Calculated properties

formula	symmetry	system	theory	work function Φ [eV]
Zr₆Hg₆C₅	P3̄m1, #164	(0001) face	r²SCAN	4.4
CoGa2Al	Cmcm	(001) surface	r²SCAN	4.1
Sc2Co3Al9	C2/c	(10-1) surface, no spin	r²SCAN	3.9
Hf₂Zr₄AgHg	Pmmm, #47	(121) face	r2SCAN+rVV10	3.8
Co3IrSi8	Pm-3m	(111) surface, no spin	r²SCAN	5.1
FeRh₂Zn	Fm3̄m, #225	(110) face	r²SCAN	4.7
TiPd₂Zn	Fm3̄m, #225	(110) face	r²SCAN	4.4
Ti2BN	P63/mmc	(0001) surface	r²SCAN	4.8